Simulation summary

Bis(ethylcyclopentadienyl)ruthenium adsorbed on a full inhibitor layer of butyltrihydroxysilane (bound by Si(nBu)(OH)3 → SiC4H11O3* + ½ H2; 5.4 per nm²) on bare copper(111) (A = 1.48 nm² per cell) was studied in r2SCAN+rVV10 (remark: not checked against measurements; the reference layer relaxed to a lower form), where its molecular adsorption energy (negative if bound) equals -0.54 eV.

Within RPBE//r2SCAN+rVV10, the reaction N-H* + Ru(dmbd)(CO)3 → N-Ru(CO)3(dmbd·H)* (Ru(dmbd)(CO)3 = tricarbonyl(2,3-dimethylbutadiene)ruthenium) on TiN(111), with a full layer of NH in the places of the next N (0.93 nm² cell) (remark: r2SCAN+rVV10 missed its lab check on barriers; a structure isn't fully relaxed; crowded by its periodic images; the path was followed in a higher electronic state) is found to have an activation barrier relative to the adsorbed state of 2.86 eV and a ΔE_TS (vs. separated reactants) of 3.21 eV.

The reaction RuO4 → RuO4 (which only trades O with the surface, and is left with no bond to it) on (101) face of α-cristobalite (SiO2) bearing 4.9 chlorine atoms per square nanometer (10 Pa gas pressure, 1.63 nm² cell) was studied in transition-state theory on rev-vdW-DF2//r2SCAN+rVV10 (remark: this method missed its lab check on sticking probabilities; a product has no bond to the surface, and might desorb; other bonds change too; with estimated vibrations), where its log10 of the site-normalised net rate (s⁻¹) at 150 °C, parallel reactions not considered equals -30.0, its log10 of the site-normalised net rate (s⁻¹) at 250 °C, parallel reactions not considered equals -24.2, its log10 of the site-normalised net rate (s⁻¹) at 350 °C, parallel reactions not considered equals -20.3 and its log10 of the site-normalised net rate (s⁻¹) at 450 °C, parallel reactions not considered equals -17.4.

Within transition-state theory on r2SCAN+rVV10, the reaction Hf(NMe2)4 → C8H23HfN4* + H* (by C-H scission; Hf(NMe2)4 = tetrakis(dimethylamido)hafnium) at a full inhibitor layer of butanethiol (bound by BuSH → C4H9S* + ½ H2; 6.1 per nm²) on bare W(110) (1.48 nm² cell, gas at 10 Pa) (remark: not checked against measurements; from a constrained structure, not a true saddle; with estimated vibrations) is found to have an Arrhenius activation energy of the reaction from the adsorbed state at 250 °C of 6.94 eV, a log10 of the prefactor of the reaction from the adsorbed state in s⁻¹ at 250 °C of 8.5, a log10 k_fwd (k_fwd in s⁻¹, adsorbed reactant) at 250 °C of -58.4 and a log10 of the reaction probability at 250 °C of -73.9.

Tetrakis(ethylmethylamido)hafnium adsorbed on amorphous HfO2 with 6.7 F per nm² (1.19 nm² cell, gas at 10 Pa) was studied in transition-state theory on HSE06-D3(BJ)//r2SCAN+rVV10 (remark: not checked against measurements; crowded by its periodic images; one patch of a glass that a learned potential made; the slab has a lower form), where its log10 θ_eq of the intact molecule at 250 °C, neglecting reactions equals 0.0.

An inhibitor layer of benzenethiol (bound by PhSH → C6H5S* + ½ H2) on bare ruthenium(0001) (A = 1.57 nm² per cell) was studied in r2SCAN+rVV10 (remark: this method missed its lab check on layers' densities and losses), where its differential reaction energy per molecule between coverages of 0 and 0.6 nm⁻² equals -4.57 eV.

Within ωB97M-V//r2SCAN+rVV10, the reaction Si-H* + Hf(MeCp)2Me(OMe) → Si-Me* + HfH(MeCp)2(OMe) (Hf(MeCp)2Me(OMe) = methoxo(methyl)bis(methylcyclopentadienyl)hafnium) on H/Si(110) (1 H on each first-layer Si) (A = 1.25 nm² per cell) (remark: not checked against measurements) is found to have a ΔE, separated reactants → adsorbed products of -1.05 eV, an overall energy change of reaction from isolated reactants to isolated products of -0.22 eV and a ΔE_des (gaseous product) of 0.83 eV.